DFT results

1. Ta3Mo3N4 (P4mm), O incorporated on the N sublattice (site 4 of 4), O doping level: 5%: DFT (PBE) density of states within about 0.4 eV of the Fermi level 0.333 states/eV per atom
2. LuYIr6B2C2 (P-6m2): revPBE density of states within about 0.4 eV of the Fermi level 0.377 states/eV per atom
3. Hf2Nb2C2PN (I4/mmm): DFT (r2SCAN) density of states within about 0.4 eV of the Fermi level 0.390 states/eV per atom
4. rock-salt TiC (Fm-3m), W substituting for Ti, 1 in 16: DFT (r2SCAN) density of states within about 0.4 eV of the Fermi level 0.185 states/eV per atom
5. Hf2CN (P4/mmm): DFT-LDA density of states within about 0.4 eV of the Fermi level 0.220 states/eV per atom, energy of mixing from HfN and HfC in the Fm-3m structure -59.18 meV/atom
6. RuCo3Si4 (R3), Bi substituting for Si (next to 5 Co, 2 Ru and 6 Si), 25% Bi: DFT-LDA density of states within about 0.4 eV of the Fermi level 0.568 states/eV per atom, net spin moment of the cell 0.000 μB, largest spin moment on one atom 0.000 μB
7. SnGe3 (P63mc): LAK density of states within about 0.4 eV of the Fermi level 0.049 states/eV per atom
8. Nb2CP (P63/mmc), Sc incorporated on the Nb sublattice, 1 in every 16 substituted: rev-vdW-DF2 density of states within about 0.4 eV of the Fermi level 0.311 states/eV per atom
9. NbWV2O8 (Cmm2): DFT (PBEsol) density of states within about 0.4 eV of the Fermi level 0.434 states/eV per atom, spin polarisation near the Fermi level 10.09 %, largest spin moment on one atom 1.406 μB
10. Ti3IrSi4 (Pm), Ga substituting for Si (site 1 of 4), 6.25% Ga: TPSS density of states within about 0.4 eV of the Fermi level 0.553 states/eV per atom
11. Hf5NbCN5 (P3m1), Zr incorporated on the Hf sublattice (site 4 of 5), 1 in every 15 substituted: DFT (PBEsol) density of states within about 0.4 eV of the Fermi level 0.293 states/eV per atom
12. Be3La2As2P2 (Amm2): SCAN density of states within about 0.4 eV of the Fermi level 0.189 states/eV per atom
13. Li6CuAl (P-6m2), Ag incorporated on the Li sublattice (site 1 of 2), Ag doping level: 5.56%: DFT (PBEsol) density of states within about 0.4 eV of the Fermi level 0.366 states/eV per atom
14. HfZr2W3N6 (P3): DFT (r2SCAN) density of states within about 0.4 eV of the Fermi level 0.150 states/eV per atom, energy of mixing from HfWN2 and ZrWN2 in the P-6 structure -0.341 meV/atom
15. HfTaSi4 (C2/m): revPBE density of states within about 0.4 eV of the Fermi level 0.392 states/eV per atom
16. NbVN2 (P3m1): DFT-LDA density of states within about 0.4 eV of the Fermi level 0.569 states/eV per atom
17. CsCl-type VMn, Mo incorporated on the Mn sublattice, Mo doping level: 12.5%: DFT (PBE) density of states within about 0.4 eV of the Fermi level 0.559 states/eV per atom, spin polarisation near the Fermi level -12.14 %, net spin moment of the cell 0.706 μB
18. Pd8In2Se (P4/mmm): DFT (PBE) density of states within about 0.4 eV of the Fermi level 0.349 states/eV per atom
19. Hf2SSe2Te (Pm): r2SCAN+D3(BJ) density of states within about 0.4 eV of the Fermi level 0.057 states/eV per atom
20. Mo2RuIrO8 (Cmmm), neutral O vacancy (next to 1 Ir, 1 Mo and 1 Ru), 24-atom cell: DFT (PBE) density of states within about 0.4 eV of the Fermi level 0.472 states/eV per atom
21. SnGe (F-43m): DFT (PBE) density of states within about 0.4 eV of the Fermi level 0.070 states/eV per atom
22. Co6PdPtSi8 (R3): DFT (PBE) density of states within about 0.4 eV of the Fermi level 0.353 states/eV per atom
23. CoNi2Si6 (Immm): DFT-LDA density of states within about 0.4 eV of the Fermi level 0.179 states/eV per atom
24. Ir2P (Fm-3m), neutral O interstitial, 24-atom cell: revPBE density of states within about 0.4 eV of the Fermi level 0.374 states/eV per atom